- [Sn(C5H7O2)(OH)(H2O)] in aqueous solution, distorted seesaw, singlet, ligand bound by 2 carbonyl O; ligand, in any protonation state: acetylacetonate: B3LYP-D4/C-PCM with no outer waters length of the O–H bond to the most positive H atom 0.970 Å, zero point energy EZP 384.3 kJ/mol, number of atoms directly bonded to the tin atom 4
- [VO(NH2OH)(H2O)4]²⁺ in aqueous solution, distorted octahedral, doublet, ligand bound by 1 O on N, protonated at amine N; ligand, in any protonation state: hydroxylamine: B3LYP-D4/C-PCM with no outer waters length of the O–H bond to the most positive H atom 0.973 Å, zero point energy EZP 387.8 kJ/mol, number of atoms directly bonded to the vanadium atom 6